G-phase Mg6Ni16Ge7
functional: DFT (r2SCAN)
mean atomic volume: 13 Å^3/atom